Computed values

R-3m Bi2Te3(0001) on R-3m KBiS2(10-11) was studied in r2SCAN+rVV10 with HSE06 band edges, where its valence-band offset (film minus the substrate) equals -0.14 eV and its conduction-band offset (film minus the substrate) equals -1.60 eV.
Within r2SCAN with HSE06 band edges, a Mg-on-Ho substitution in M-type HoTaO₄ (in the growth that favours it most) is found to have a defect formation energy at the valence band maximum (q = 0) of 2.57 eV.
The 197Au Mössbauer spectrum of Ca2AgAu6 (space group P-3m1) was studied in DFT-r2SCAN, where its nuclear quadrupole splitting of Au equals -1.83 mm/s, its electric field gradient (EFG) V_zz at gold nuclei equals -16.4 ×10²¹ V/m² and its asymmetry parameter η of the Au EFG tensor equals 0.56.
Within r2SCAN + SOC, CB electrons in Cu1 P1 Si1 Zr1 (space group P4/nmm, #129) (remark: The undoped crystal's own electrons and holes change the coefficient by 10 μV/K or more up to 10²¹ per cm³ at 300 K, up to 10²¹ at 600 K and up to 10²¹ at 900 K, and the second set's often at heavier doping and lower temperature too. Those values hang on the overlap, and on giving electrons and holes the same relaxation time. r2SCAN can close a real gap. HSE06 gives these bands no gap) is found to have a peak thermoelectric power factor per relaxation time at 600 K of 3.6 ×10¹⁰ W/(m K² s).
Bi3 Sr2 (space group Pnna, #52) was studied in r2SCAN + SOC (remark: The undoped crystal's own electrons and holes change the coefficient by 10 μV/K or more up to 10²¹ per cm³ at 300 K, up to 10²¹ at 600 K and up to 10²¹ at 900 K, and the second set's often at heavier doping and lower temperature too. Those values, of which some even have their sign reversed, hang on the overlap, and on giving electrons and holes the same relaxation time. r2SCAN can close a real gap. HSE06 gives these bands no gap), where its Seebeck coefficient S (undoped, DOS scattering, 300 K) equals -8 μV/K.
Ac1 Cs1 Hg1 S3 (space group P2₁/m, #11) was studied in r2SCAN+rVV10, where its magnitude of e²qQ/h at the Hg site equals 153 MHz and its highest-frequency Hg NQR line equals 80.0 MHz.
an IrTe₂ contact to 1L-MoS₂ was studied in r2SCAN+rVV10, where its work per unit area to rigidly separate the interface equals 0.342 J/m², its interfacial spacing equals 3.306 Å and its vacuum-level shift ΔE_vac upon sheet adsorption equals -0.005 eV.
A Cl-on-O substitution in paralstonite Ba₀.₅Ca₀.₅CO₃ (site 6g at 0.18 0.65 0.18, in the growth that favours it most) was studied in r2SCAN with HSE06 band edges, where its defect formation energy at the valence band maximum (q = +1) equals -0.12 eV.
Within r2SCAN + SOC, Ca1 Cl6 Mn1 Rb2 (space group Fm3̄m, #225) is found to have a Mn orbital moment for magnetization along [1 1 1̄] of 0.004 μB and a Mn orbital moment for magnetization along [1 1̄ 0] of 0.004 μB.
The 197Au Mössbauer spectrum of Au2InTe4 (space group I41/amd) was studied in r2SCAN+rVV10, where its nuclear quadrupole splitting of Au equals 2.21 mm/s, its electric field gradient (EFG) V_zz at gold nuclei equals 20.8 ×10²¹ V/m² and its asymmetry parameter η of the Au EFG tensor equals 0.12.
Al1 B1 Cu2 Se4 (space group I4̄, #82) was studied in DFT-r2SCAN, where its hole-polaron mass m_pol equals 0.83 m0.
monolayer WSe2 on Pd(110) was studied in r2SCAN+rVV10, where its vacuum-level shift ΔE_vac upon sheet adsorption equals -0.312 eV.